Relaxed structures from a DFT study of these cases:
- O on C's site with added H near the interface of nitrided SiO2 on the polar faces of 4H-SiC
- O on C's site near the interface of nitrided SiO2 on the polar faces of 4H-SiC

They can include metastable forms and reference structures, such as a clean host or a free molecule. Learned potentials proposed many of the starting structures, and made any amorphous part.

A periodic cell (C82H3N13O63Si122, charge +1, net moment 1 μB), relaxed in r2SCAN:
283
Lattice="11.0972 0 0 -0.4268 11.089 0 -0.4669 -0.38 26.8402" pbc="T T T"
C 7.991 0.705 0.547
C 2.032 2.061 0.717
C 3.293 7.292 0.693
C 0.215 7.95 0.686
C 10.135 2.942 0.798
C 6.347 6.517 0.754
N 5.012 1.379 0.927
C 1.222 5.059 0.865
N 8.382 8.788 0.889
N 5.413 9.569 0.869
N 2.457 10.252 0.944
N 10.55 10.973 0.9
N 7.102 3.609 0.975
N 4.2 4.285 0.974
N 9.257 5.825 1.009
Si 9.735 1.138 1.307
Si 5.035 7.855 1.277
Si 2.001 8.553 1.33
Si 10.053 9.291 1.293
Si 7.111 10.01 1.252
Si 1.583 0.326 1.359
Si 6.688 1.904 1.352
Si 3.764 2.59 1.36
Si 0.769 3.333 1.425
Si 8.784 4.137 1.431
Si 5.849 4.778 1.434
Si 2.951 5.517 1.422
Si 8.056 7.078 1.401
Si 4.146 10.76 1.36
Si -0.151 6.251 1.464
C 9.692 1.135 3.216
C 6.718 1.857 3.247
C 5.002 7.774 3.198
C 2 8.498 3.231
C 10.134 9.24 3.212
C 7.137 10.03 3.188
C 1.586 0.379 3.253
C 3.72 2.592 3.26
C 0.752 3.335 3.295
C 8.839 4.089 3.302
C 5.864 4.829 3.303
C 2.89 5.565 3.294
C -0.111 6.288 3.319
C 7.989 7.058 3.28
C 4.15 10.734 3.252
Si 8.846 10.488 3.844
Si 6.284 0.141 3.876
Si 3.295 0.87 3.889
Si 0.308 1.605 3.884
Si 8.415 2.354 3.888
Si 5.434 3.09 3.896
Si 2.461 3.829 3.908
Si 10.556 4.562 3.921
Si 7.565 5.33 3.919
Si 4.592 6.063 3.899
Si 1.599 6.787 3.904
Si 9.699 7.54 3.902
Si 6.709 8.299 3.855
Si 3.719 9.007 3.859
Si 0.73 9.739 3.872
C 6.284 0.137 5.785
C 3.299 0.872 5.79
C 0.31 1.607 5.783
C 8.421 2.351 5.787
C 5.441 3.093 5.79
C 2.456 3.832 5.796
C 10.559 4.571 5.807
C 7.567 5.325 5.804
C 4.59 6.063 5.791
C 1.598 6.791 5.8
C 9.699 7.538 5.795
C 6.707 8.283 5.769
C 3.721 9.003 5.774
C 0.737 9.736 5.777
C 8.847 10.48 5.759
Si 1.591 0.37 6.397
Si 9.699 1.11 6.392
Si 6.716 1.86 6.411
Si 3.736 2.599 6.406
Si 0.746 3.335 6.404
Si 8.842 4.085 6.403
Si 5.862 4.823 6.414
Si 2.887 5.56 6.403
Si -0.117 6.307 6.407
Si 7.989 7.051 6.412
Si 5.008 7.784 6.405
Si 2.018 8.513 6.413
Si 10.128 9.258 6.409
Si 7.139 9.999 6.4
Si 4.149 10.728 6.407
C 1.594 0.364 8.29
C 9.699 1.106 8.279
C 6.715 1.863 8.308
C 3.74 2.601 8.293
C 0.746 3.338 8.293
C 8.838 4.092 8.282
C 5.859 4.821 8.31
C 2.89 5.557 8.287
C -0.12 6.314 8.296
C 7.995 7.048 8.313
C 5.01 7.777 8.303
C 2.021 8.509 8.326
C 10.133 9.261 8.317
C 7.139 9.995 8.303
C 4.147 10.725 8.317
Si -0.109 -0.101 8.938
Si 7.995 0.631 8.931
Si 5.007 1.368 8.934
Si 2.042 2.08 8.89
Si 10.102 2.841 8.866
Si 7.142 3.593 8.932
Si 4.157 4.323 8.939
Si 1.177 5.096 8.883
Si 9.279 5.808 8.929
Si 6.288 6.545 8.935
Si 3.312 7.269 8.928
Si 8.423 8.774 8.94
Si 5.433 9.495 8.937
Si 0.307 8.026 8.951
Si 2.438 10.234 8.952
C 10.093 2.843 10.72
C 1.179 5.113 10.75
C 7.992 0.638 10.835
C 4.997 1.366 10.835
C 2.048 2.069 10.761
C 7.148 3.599 10.835
C 9.286 5.809 10.839
C 6.295 6.542 10.839
C 3.313 7.253 10.839
C 8.428 8.785 10.843
C 5.423 9.484 10.845
C -0.106 -0.088 10.854
C 4.159 4.322 10.856
C 0.308 8.029 10.902
C 2.426 10.217 10.903
Si 0.736 3.342 11.154
Si 9.707 1.156 11.442
Si 6.704 1.876 11.444
Si 8.874 4.072 11.441
Si 8.006 7.054 11.441
Si 2.034 8.462 11.411
Si 1.582 0.403 11.52
Si 3.71 2.597 11.464
Si 5.876 4.821 11.478
Si 2.861 5.528 11.476
Si -0.109 6.28 11.483
Si 5.015 7.747 11.477
Si 10.124 9.298 11.496
Si 7.126 10.006 11.457
Si 4.152 10.731 11.452
C 0.727 3.377 12.88
O 2.252 8.214 13.197
C 9.71 1.199 13.345
C 6.671 1.887 13.317
C 8.009 7.069 13.309
C 7.084 10.023 13.348
C 4.099 10.697 13.343
C 3.69 2.61 13.377
C 8.906 4.074 13.37
C 5.91 4.832 13.397
C 2.848 5.487 13.433
C -0.104 6.31 13.436
C 4.992 7.714 13.416
C 10.062 9.352 13.404
C 1.558 0.511 13.519
Si 0.326 1.904 13.908
Si 8.392 2.378 13.941
Si 2.217 3.726 13.898
Si -0.372 4.419 13.914
Si 7.66 5.343 13.93
Si 3.732 8.964 13.882
Si 6.234 0.163 13.959
Si 3.317 0.898 14.02
Si 5.42 3.131 14.002
Si 9.674 7.619 13.975
Si 6.716 8.274 13.981
Si 8.765 10.588 13.956
Si 4.572 5.954 14.068
Si 1.584 6.636 14.101
Si 0.511 9.991 14.221
C 0.733 3.341 15.209
O 3.304 8.962 15.427
O 7.925 5.457 15.549
H 6.706 8.265 15.462
O 3.626 0.966 15.641
O 8.368 2.202 15.579
O 8.533 10.75 15.596
N 6.279 0.412 15.7
O 4.547 5.688 15.707
N 9.473 7.788 15.685
N 5.364 3.111 15.762
N 1.589 6.862 15.833
N 0.628 9.523 15.912
Si 7.901 0.766 16.215
Si 5.041 1.474 16.312
H 0.717 3.311 16.297
Si 2.023 8.509 16.305
Si 8.96 6.322 16.438
O 10.347 5.462 16.684
Si 5.008 4.502 16.753
Si 10.376 8.799 16.759
Si 0.583 6.279 17.179
O 6.12 5.182 17.725
O 0.028 7.715 17.723
O 7.895 0.876 17.79
O 3.905 3.941 17.84
O 8.228 6.767 17.772
O 2.592 8.5 17.789
O 4.888 1.525 17.924
O 9.629 9.649 17.907
Si 6.874 6.353 18.547
O 1.156 5.674 18.585
O 5.973 7.691 18.694
O 0.295 0.594 18.777
Si 3.976 2.599 18.769
O 2.49 1.999 18.956
Si 7.609 0.422 19.309
Si 9.981 10.478 19.254
Si 2.477 8.874 19.355
O 6.045 10.347 19.351
O 2.099 10.44 19.41
Si 1.709 0.742 19.564
O 9.014 -0.131 19.844
Si 5.548 8.842 19.758
O 7.435 5.813 19.951
Si 0.685 6.382 20.025
O 3.955 8.765 19.974
O 7.366 1.781 20.139
O 10.145 6.215 20.107
O 1.435 7.844 20.059
O 4.602 2.815 20.229
O -0.396 9.806 20.575
Si 8.808 5.531 20.767
O 8.922 3.905 20.887
O 1.366 0.886 21.153
O 6.218 8.44 21.163
Si 7.897 2.731 21.357
O 1.202 5.667 21.384
Si 5.116 2.627 21.751
Si 0.192 10.687 21.837
O 6.528 3.411 21.916
O 5.439 1.085 22.157
O 8.58 6.171 22.221
O 7.585 10.421 22.159
O 8.624 1.837 22.498
Si 6.594 9.207 22.521
O 10.51 0.054 22.783
O 3.967 3.121 22.756
O 1.262 9.928 22.787
Si 8.952 0.331 23.002
Si 1.296 5.791 22.994
O 5.297 9.819 23.258
O 2.352 6.929 23.438
Si 5.274 0.251 23.538
O 1.825 4.381 23.548
Si 7.73 6.621 23.502
O 7.327 8.172 23.476
O 6.402 5.708 23.665
O -0.098 6.138 23.724
O 3.711 0.244 23.865
Si 3.178 3.67 24.043
Si 2.035 10.368 24.153
O 8.606 0.012 24.569
O 4.595 7.323 24.694
O 6.131 0.881 24.783
O 4.198 4.687 24.779
Si 5.299 5.865 24.826
O 8.64 6.537 24.815
Si 2.997 7.532 24.785
O 2.576 9.067 24.919
O 1.504 0.133 25.127
O 2.644 2.544 25.075
Si 10.132 6.055 25.09
O -0.055 2.158 25.207
O 8.27 2.372 25.349
Si 7.595 0.873 25.512
O 9.99 4.472 25.458
Si 1.422 1.655 25.68
Si 9.736 2.915 25.817
O 2.53 6.712 26.116
O -0.279 7.146 26.117
O 6.135 5.862 26.206
H 0.797 4.684 26.615

A periodic cell (C82H3N13O63Si122), relaxed in r2SCAN:
283
Lattice="11.0972 0 0 -0.4268 11.089 0 -0.4669 -0.38 26.8402" pbc="T T T"
C 8 0.712 0.539
C 2.04 2.069 0.713
C 3.301 7.3 0.695
C 0.223 7.961 0.69
C 10.143 2.95 0.794
C 6.356 6.525 0.756
N 5.023 1.388 0.918
C 1.231 5.069 0.858
N 8.393 8.796 0.883
N 5.424 9.576 0.861
N 2.467 10.26 0.938
N 10.559 10.981 0.895
N 7.112 3.619 0.969
N 4.211 4.295 0.968
N 9.268 5.834 1.004
Si 7.122 10.018 1.248
Si 9.744 1.145 1.302
Si 6.698 1.913 1.347
Si 5.045 7.863 1.277
Si 2.011 8.562 1.331
Si 10.063 9.3 1.295
Si 1.593 0.334 1.357
Si 3.775 2.599 1.355
Si 0.778 3.343 1.42
Si 8.794 4.146 1.429
Si 5.86 4.786 1.434
Si 2.961 5.525 1.422
Si 8.067 7.086 1.399
Si 4.157 10.768 1.355
Si -0.14 6.26 1.465
C 1.597 0.388 3.245
C 9.702 1.143 3.208
C 6.731 1.867 3.237
C 5.015 7.782 3.192
C 2.012 8.507 3.226
C 10.145 9.249 3.208
C 7.151 10.038 3.178
C 4.164 10.743 3.242
C 3.733 2.601 3.251
C 0.764 3.345 3.286
C 8.851 4.098 3.297
C 5.876 4.836 3.299
C 2.902 5.572 3.289
C -0.099 6.296 3.315
C 8.002 7.065 3.274
Si 8.859 10.496 3.842
Si 6.301 0.15 3.869
Si 3.308 0.879 3.882
Si 0.318 1.616 3.877
Si 8.428 2.362 3.886
Si 5.446 3.097 3.894
Si 2.473 3.836 3.905
Si 10.568 4.571 3.921
Si 7.577 5.337 3.919
Si 4.604 6.071 3.898
Si 1.611 6.795 3.902
Si 9.711 7.548 3.902
Si 6.723 8.307 3.851
Si 3.732 9.016 3.854
Si 0.742 9.748 3.868
C 6.307 0.147 5.768
C 3.314 0.882 5.776
C 0.32 1.619 5.767
C 8.437 2.36 5.78
C 5.455 3.1 5.784
C 2.469 3.838 5.787
C 10.573 4.58 5.802
C 7.58 5.332 5.801
C 4.603 6.07 5.784
C 1.611 6.798 5.791
C 9.714 7.545 5.79
C 6.725 8.292 5.759
C 3.738 9.013 5.761
C 0.751 9.746 5.765
C 8.864 10.488 5.751
Si 1.601 0.385 6.38
Si 9.715 1.118 6.39
Si 6.733 1.868 6.409
Si 3.749 2.608 6.405
Si 0.759 3.343 6.405
Si 8.858 4.093 6.405
Si 5.874 4.83 6.415
Si 2.898 5.565 6.4
Si -0.102 6.314 6.409
Si 8.005 7.058 6.412
Si 5.025 7.793 6.397
Si 2.034 8.522 6.405
Si 10.145 9.265 6.408
Si 7.157 10.007 6.398
Si 4.174 10.741 6.39
C 1.602 0.382 8.255
C 9.718 1.11 8.273
C 6.737 1.873 8.3
C 3.755 2.612 8.287
C 0.761 3.345 8.29
C 8.855 4.098 8.28
C 5.87 4.828 8.306
C 2.899 5.561 8.274
C -0.102 6.32 8.292
C 8.012 7.052 8.306
C 5.033 7.786 8.283
C 2.043 8.524 8.304
C 10.152 9.264 8.309
C 7.161 10.001 8.295
C 4.182 10.745 8.28
Si -0.087 -0.101 8.935
Si 8.014 0.637 8.932
Si 5.027 1.383 8.928
Si 2.057 2.085 8.889
Si 10.119 2.844 8.87
Si 7.157 3.603 8.933
Si 4.163 4.336 8.948
Si 1.189 5.101 8.894
Si 9.297 5.814 8.935
Si 6.304 6.552 8.932
Si 3.335 7.271 8.904
Si 8.444 8.777 8.942
Si 5.452 9.505 8.928
Si 2.468 10.274 8.894
Si 0.33 8.031 8.953
C 10.108 2.837 10.721
C -0.082 -0.103 10.848
C 8.015 0.64 10.831
C 5.024 1.393 10.824
C 2.063 2.064 10.756
C 7.16 3.61 10.828
C 1.185 5.107 10.761
C 9.305 5.811 10.838
C 6.31 6.546 10.828
C 3.344 7.255 10.784
C 8.453 8.777 10.841
C 5.447 9.494 10.832
C 2.477 10.289 10.769
C 4.153 4.343 10.866
C 0.36 8.033 10.899
Si 0.755 3.331 11.165
Si 2.126 8.55 11.287
Si 9.736 1.142 11.445
Si 6.728 1.887 11.442
Si 8.887 4.069 11.442
Si 8.017 7.046 11.443
Si 4.182 10.757 11.435
Si 1.618 0.372 11.512
Si 3.717 2.61 11.47
Si 5.875 4.829 11.479
Si 2.851 5.571 11.503
Si -0.089 6.277 11.512
Si 5.029 7.753 11.466
Si 10.158 9.276 11.503
Si 7.153 10.004 11.457
C 0.749 3.298 12.89
O 2.493 8.701 12.876
C 9.745 1.157 13.346
C 6.704 1.898 13.313
C 7.991 7.039 13.31
C 7.128 10.013 13.346
C 4.194 10.759 13.338
C 3.681 2.617 13.384
C 8.895 4.036 13.36
C 5.884 4.836 13.392
C 5.016 7.726 13.401
C 10.088 9.271 13.412
C 1.616 0.304 13.535
C 2.777 5.597 13.462
C -0.179 6.201 13.454
Si 3.793 9.027 13.827
Si 6.291 0.185 13.947
Si 0.389 1.792 13.921
Si 8.422 2.35 13.934
Si 2.206 3.767 13.911
Si -0.385 4.342 13.906
Si 7.644 5.313 13.928
Si 3.341 0.871 14.023
Si 5.421 3.131 13.995
Si 9.653 7.542 13.983
Si 6.725 8.263 13.974
Si 8.817 10.545 13.96
Si 4.534 5.987 14.066
Si 1.402 6.778 14.238
Si 0.643 9.565 14.24
C 0.733 3.281 15.211
O 3.274 8.891 15.361
O 7.908 5.416 15.549
H 6.722 8.264 15.456
O 3.663 0.953 15.645
O 8.411 2.182 15.575
O 8.57 10.725 15.599
N 6.321 0.413 15.696
O 4.554 5.693 15.707
N 9.492 7.716 15.706
N 5.382 3.109 15.758
N 1.551 6.7 15.995
N 0.631 9.455 16.015
Si 7.943 0.748 16.209
Si 5.076 1.468 16.302
H 0.715 3.26 16.3
Si 2.022 8.382 16.285
Si 8.945 6.263 16.456
Si 4.995 4.497 16.741
O 10.289 5.369 16.776
Si 10.384 8.716 16.817
Si 0.529 6.184 17.285
O 7.93 0.861 17.788
O 3.882 3.918 17.816
O 6.086 5.161 17.754
O 8.188 6.743 17.769
O -0.057 7.615 17.833
O 2.623 8.419 17.775
O 4.92 1.523 17.919
O 9.601 9.595 17.933
Si 6.844 6.341 18.553
Si 3.968 2.578 18.741
O 1.106 5.582 18.691
O 5.947 7.682 18.698
O 0.266 0.571 18.778
O 2.49 1.951 18.914
Si 7.612 0.41 19.297
Si 2.474 8.83 19.321
O 6.041 10.342 19.341
Si 9.962 10.446 19.256
O 2.065 10.391 19.352
Si 1.702 0.701 19.523
Si 5.532 8.842 19.751
O 9.005 -0.147 19.863
O 7.406 5.828 19.972
O 3.943 8.777 19.982
O 7.353 1.769 20.129
Si 0.658 6.374 20.071
O 1.447 7.816 20.077
O 4.565 2.804 20.218
O 10.116 6.239 20.17
O -0.407 9.784 20.584
Si 8.778 5.533 20.782
O 8.896 3.903 20.878
O 1.394 0.853 21.124
O 6.209 8.445 21.159
Si 7.874 2.726 21.342
O 1.176 5.658 21.43
Si 5.086 2.629 21.735
Si 0.194 10.68 21.823
O 6.502 3.407 21.897
O 5.412 1.09 22.156
O 7.583 10.417 22.169
O 8.558 6.14 22.253
O 8.6 1.84 22.492
Si 6.586 9.206 22.517
O 3.944 3.139 22.745
O 10.514 0.08 22.761
O 1.251 9.927 22.797
Si 8.954 0.338 22.991
Si 1.279 5.797 23.027
O 5.29 9.823 23.255
Si 5.268 0.254 23.535
Si 7.713 6.618 23.519
O 2.346 6.932 23.452
O 7.31 8.168 23.477
O 1.804 4.39 23.597
O 6.386 5.703 23.674
O -0.115 6.162 23.745
O 3.708 0.244 23.877
Si 3.169 3.674 24.047
Si 2.027 10.371 24.156
O 8.621 0.022 24.564
O 4.59 7.327 24.703
O 6.139 0.882 24.773
O 4.19 4.687 24.786
Si 5.288 5.866 24.836
O 8.619 6.548 24.837
Si 2.994 7.539 24.792
O 2.572 9.073 24.926
O 1.495 0.136 25.129
O 2.654 2.533 25.072
Si 10.114 6.067 25.107
O -0.049 2.172 25.204
O 8.274 2.379 25.345
Si 7.603 0.877 25.505
O 9.983 4.481 25.457
Si 1.424 1.659 25.68
Si 9.739 2.922 25.816
O 2.528 6.717 26.121
O -0.284 7.159 26.123
O 6.133 5.863 26.207
H 0.807 4.697 26.608

A periodic cell (C82H3N13O63Si122, charge +2), relaxed in HSE06:
283
Lattice="11.0972 0 0 -0.4268 11.089 0 -0.4669 -0.38 26.8402" pbc="T T T"
C 7.993 0.708 0.561
C 2.034 2.069 0.734
C 3.291 7.3 0.713
C 0.207 7.955 0.704
C 10.133 2.947 0.823
C 6.342 6.525 0.77
C 1.218 5.068 0.89
N 8.378 8.796 0.916
N 5.41 9.575 0.896
N 10.548 10.978 0.925
N 5.011 1.386 0.953
N 7.1 3.617 0.999
N 4.198 4.293 1.002
N 9.253 5.833 1.038
N 2.454 10.258 0.97
Si 9.734 1.142 1.323
Si 5.031 7.863 1.301
Si 1.995 8.559 1.349
Si 10.05 9.297 1.314
Si 7.108 10.016 1.27
Si 1.581 0.333 1.374
Si 6.687 1.91 1.365
Si 3.764 2.597 1.379
Si 0.769 3.34 1.441
Si 8.78 4.144 1.45
Si 2.95 5.525 1.443
Si 8.051 7.086 1.421
Si 4.144 10.767 1.381
Si 5.847 4.787 1.454
Si -0.156 6.258 1.487
C 9.687 1.141 3.232
C 4.997 7.782 3.219
C 1.996 8.506 3.249
C 10.13 9.247 3.23
C 7.134 10.038 3.204
C 1.582 0.388 3.268
C 6.715 1.865 3.26
C 3.717 2.601 3.279
C 0.75 3.343 3.312
C 8.836 4.096 3.32
C 5.86 4.837 3.322
C 2.886 5.573 3.315
C -0.116 6.296 3.341
C 7.982 7.066 3.299
C 4.146 10.742 3.27
Si 6.282 0.149 3.883
Si 3.291 0.879 3.897
Si 0.303 1.614 3.89
Si 8.412 2.361 3.896
Si 5.431 3.097 3.904
Si 2.458 3.838 3.92
Si 10.551 4.569 3.931
Si 7.561 5.337 3.929
Si 4.587 6.072 3.913
Si 1.595 6.796 3.916
Si 9.693 7.547 3.913
Si 6.702 8.307 3.867
Si 3.713 9.014 3.869
Si 0.725 9.748 3.879
Si 8.842 10.495 3.852
C 6.282 0.147 5.79
C 3.294 0.883 5.796
C 0.303 1.617 5.788
C 8.417 2.36 5.794
C 5.437 3.101 5.798
C 2.451 3.844 5.811
C 10.553 4.579 5.817
C 7.561 5.333 5.815
C 4.584 6.072 5.806
C 1.592 6.8 5.813
C 9.692 7.546 5.806
C 6.698 8.291 5.783
C 3.715 9.013 5.784
C 0.731 9.745 5.784
C 8.841 10.487 5.765
Si 1.585 0.382 6.386
Si 9.694 1.118 6.387
Si 6.712 1.869 6.409
Si 3.733 2.61 6.404
Si 0.74 3.344 6.404
Si 8.836 4.093 6.402
Si 5.856 4.831 6.415
Si 2.88 5.573 6.411
Si -0.124 6.314 6.406
Si 7.982 7.058 6.412
Si 4.998 7.792 6.412
Si 2.012 8.523 6.412
Si 10.122 9.266 6.405
Si 7.134 10.007 6.398
Si 4.148 10.74 6.399
C 1.587 0.378 8.276
C 9.694 1.112 8.275
C 6.713 1.872 8.308
C 3.738 2.615 8.294
C 0.739 3.347 8.299
C 8.831 4.099 8.285
C 5.851 4.829 8.314
C 2.881 5.574 8.306
C -0.127 6.32 8.299
C 7.986 7.052 8.316
C 4.995 7.786 8.318
C 2.011 8.526 8.329
C 10.125 9.267 8.315
C 7.133 10.003 8.302
C 4.149 10.74 8.306
Si -0.113 -0.095 8.918
Si 7.991 0.638 8.921
Si 5.005 1.379 8.921
Si 2.04 2.09 8.871
Si 10.094 2.845 8.854
Si 7.135 3.602 8.924
Si 4.149 4.337 8.938
Si 1.167 5.103 8.88
Si 9.272 5.813 8.924
Si 6.279 6.551 8.929
Si 3.291 7.291 8.939
Si 0.298 8.032 8.937
Si 8.415 8.779 8.926
Si 5.428 9.506 8.927
Si 2.44 10.259 8.917
C 2.051 2.078 10.742
C 10.084 2.84 10.712
C -0.104 -0.091 10.835
C 7.991 0.639 10.827
C 5 1.38 10.827
C 7.139 3.607 10.828
C 1.167 5.11 10.756
C 9.283 5.811 10.841
C 6.281 6.548 10.832
C 8.419 8.783 10.829
C 5.42 9.492 10.837
C 2.436 10.262 10.842
C 4.144 4.344 10.862
C 3.273 7.29 10.888
C 0.297 8.03 10.892
Si 0.729 3.333 11.126
Si 9.707 1.148 11.419
Si 6.707 1.882 11.427
Si 3.71 2.607 11.442
Si 8.864 4.068 11.42
Si 7.994 7.052 11.423
Si 2 8.552 11.375
Si 7.126 10.007 11.437
Si 4.159 10.744 11.43
Si 1.589 0.412 11.469
Si 5.866 4.828 11.468
Si 2.835 5.546 11.475
Si -0.107 6.273 11.475
Si 5.003 7.757 11.457
Si 10.112 9.291 11.454
C 0.73 3.304 12.858
O 2.033 8.749 13.205
C 9.726 1.161 13.326
C 6.68 1.884 13.301
C 7.994 7.056 13.293
C 7.114 10.004 13.329
C 4.141 10.712 13.338
C 3.698 2.6 13.361
C 8.887 4.041 13.351
C 5.899 4.832 13.387
C 2.833 5.486 13.434
C 4.943 7.712 13.374
C 10.136 9.291 13.37
C 1.603 0.409 13.489
C -0.134 6.239 13.452
Si 6.27 0.166 13.944
Si 0.343 1.816 13.879
Si 8.397 2.343 13.923
Si 2.213 3.659 13.871
Si -0.413 4.313 13.882
Si 7.651 5.329 13.92
Si 3.727 9.002 13.861
Si 8.802 10.551 13.942
Si 3.348 0.887 14.007
Si 5.43 3.127 13.996
Si 9.661 7.573 13.969
Si 6.694 8.267 13.955
Si 0.689 9.786 14.05
Si 4.566 5.953 14.07
Si 1.458 6.25 14.309
C 0.732 3.288 15.18
H 6.672 8.251 15.434
O 3.358 8.75 15.397
O 7.921 5.449 15.531
O 3.652 0.952 15.62
O 8.396 2.177 15.555
O 8.552 10.729 15.569
N 6.302 0.41 15.678
N 5.371 3.107 15.748
O 4.542 5.674 15.698
N 9.486 7.751 15.671
N 0.757 9.276 15.708
N 1.604 6.613 15.957
Si 7.925 0.747 16.197
Si 5.064 1.469 16.298
H 0.72 3.263 16.268
Si 2.095 8.294 16.292
Si 8.924 6.315 16.453
Si -0.624 8.741 16.678
Si 5.01 4.492 16.752
O 10.274 5.414 16.758
Si 0.523 6.171 17.287
O 6.114 5.185 17.716
O 8.159 6.821 17.742
O 0.052 7.669 17.697
O 7.907 0.862 17.765
O 3.912 3.92 17.831
O 2.622 8.38 17.777
O 9.884 9.738 17.776
O 4.903 1.52 17.901
Si 6.837 6.367 18.555
O 1.097 5.598 18.681
O 5.898 7.672 18.713
Si 3.982 2.575 18.759
O 0.216 0.714 18.876
O 2.499 1.966 18.914
O 1.98 10.395 19.233
Si 10.014 10.475 19.222
Si 7.605 0.348 19.266
Si 2.434 8.849 19.319
O 5.975 10.347 19.283
Si 1.697 0.736 19.546
Si 5.49 8.858 19.748
O 8.526 10.702 19.711
O 7.431 5.83 19.94
O 1.405 7.825 20.043
O 3.896 8.816 19.974
O 7.449 1.689 20.135
O 10.116 6.227 20.141
Si 0.652 6.37 20.093
O 4.59 2.77 20.224
O -0.374 9.83 20.56
O 8.91 3.88 20.826
Si 8.785 5.506 20.771
O 6.182 8.495 21.144
O 1.484 0.831 21.154
Si 7.912 2.697 21.329
O 1.177 5.68 21.444
Si 5.112 2.613 21.75
O 6.534 3.383 21.849
Si 0.221 10.688 21.836
O 7.625 10.427 22.149
O 5.437 1.083 22.18
O 8.564 6.083 22.245
O 8.631 1.85 22.504
Si 6.619 9.223 22.505
O 10.532 0.103 22.744
O 3.985 3.14 22.757
O 1.248 9.917 22.819
Si 8.973 0.345 23.002
Si 1.29 5.788 23.051
O 5.348 9.83 23.282
O 7.359 8.153 23.409
Si 7.729 6.602 23.507
O 2.343 6.926 23.48
Si 5.288 0.246 23.561
O 1.835 4.373 23.565
O 6.394 5.71 23.693
O -0.1 6.13 23.778
O 3.726 0.214 23.881
Si 3.191 3.669 24.052
Si 2.033 10.365 24.175
O 8.621 0.023 24.563
O 4.588 7.327 24.711
O 6.143 0.881 24.801
O 4.198 4.689 24.794
Si 5.291 5.872 24.849
O 8.632 6.551 24.825
Si 2.995 7.537 24.816
O 2.56 9.066 24.949
O 1.51 0.148 25.139
O 2.66 2.54 25.081
Si 10.114 6.061 25.13
O -0.041 2.185 25.234
O 8.283 2.368 25.371
Si 7.609 0.872 25.52
O 9.97 4.483 25.502
Si 1.433 1.667 25.693
Si 9.741 2.921 25.843
O 6.112 5.877 26.234
O 2.541 6.724 26.153
O -0.3 7.15 26.157
H 0.789 4.695 26.64
